DFT results

Within SCAN0, SrAl2P2 (P6_3/mmc) is found to have a calculated VBM–CBM gap of 1.47 eV.
Within hybrid DFT (HSE06), Sc2SSe2 (C2/m) is found to have a calculated VBM–CBM gap of 1.54 eV.
In experiments on unstrained V3Pd (A15, Pm-3n), the band gap is 0 eV (a metal, no gap). A15 V3Pd (+2.4% shear deformation between [110] and [001]) was studied in hybrid DFT (HSE06), where its calculated VBM–CBM gap equals 0.00 eV.
Cu4SnO5 (I4/m) was studied in hybrid DFT (HSE06), where its calculated VBM–CBM gap equals 0.00 eV.
Within hybrid DFT (HSE06), K2AgAuSe2 (P-6m2) is found to have a calculated VBM–CBM gap of 0.00 eV.
Within DFT (LDA), V7Fe (I4/mmm) is found to have a calculated VBM–CBM gap of 0.00 eV.
Ag3P11 (Cm) (P = 4.5 GPa) was studied in DFT (LDA), where its calculated VBM–CBM gap equals 0.65 eV.
Na2ZnGeTe4 (I-4) was studied in HLE17, where its calculated VBM–CBM gap equals 1.54 eV.
Cr6NiPt (Pm-3) was studied in DFT-PBEsol, where its calculated VBM–CBM gap equals 0.00 eV.
ScSi2 (Cmcm) (+4.5% shear deformation between [010] and [100]) was studied in hybrid DFT (HSE06), where its calculated VBM–CBM gap equals 0.00 eV.
ordered Zn0.5Cd0.5Se2 (P2_1/c) was studied in PBEsol+D3(BJ), where its calculated VBM–CBM gap equals 0.58 eV.
Within hybrid DFT (HSE06), Sc4C3 (I-43d) (+1% biaxial strain in the (001) plane) is found to have a calculated VBM–CBM gap of 1.05 eV.
Within hybrid DFT (HSE06), Cd4Sb2Se (I4/mmm) is found to have a calculated VBM–CBM gap of 0.00 eV.
Ag5Sn2 (P4/mmm) was studied in optB86b-vdW, where its calculated VBM–CBM gap equals 0.00 eV.
Mg2HgSe2Te (Cmc2_1) was studied in DFT (LDA), where its calculated VBM–CBM gap equals 1.13 eV.
Within SOGGA, BaYPdNiO5 (P4mm) (P = 5 GPa) is found to have a calculated VBM–CBM gap of 0.00 eV.
Within hybrid DFT (HSE06), Ti8Co7Ir (I4/mmm) (P = 12 GPa) is found to have a calculated VBM–CBM gap of 0.00 eV.
CdI2-type SiS2 (P = 2 GPa) was studied in HSE06+D3, where its calculated VBM–CBM gap equals 2.23 eV.
SrAuIn (Pnma) (biaxial ε∥ = +0.75%, (001) plane) was studied in hybrid DFT (HSE06), where its calculated VBM–CBM gap equals 0.00 eV.
SnGe3Te4 (Pmmm) was studied in DFT-PBEsol, where its calculated VBM–CBM gap equals 0.00 eV.
MgCoNi3O8 (R-3m) was studied in hybrid DFT (HSE06), where its calculated VBM–CBM gap equals 0.00 eV.
Measurements on GeSe3 (amorphous) find an optical gap of 2.09 eV (film, PECVD, as-deposited, contains hydrogen, Tauc plot). GeSe3 (P21/m) (+1.6% biaxial strain in the (001) plane) was studied in HSEsol, where its calculated VBM–CBM gap equals 0.23 eV.
NbRuFeIn (F-43m) was studied in AM05, where its calculated VBM–CBM gap equals 0.00 eV.
Experimentally, CdO (Fm-3m) has an optical gap of 2.3 eV. CdO (Fm-3m) was studied in HSE06+D3(BJ), where its calculated VBM–CBM gap equals 0.89 eV.